TlIn3H4S4 [P1] by DFT (LDA) (remark: doubtful: it includes the strain energy of another functional's geometry) => energy of mixing ΔE<sub>mix</sub> (reference states: InHS and TlHS, both in space group P-1) -3.704 meV atom⁻¹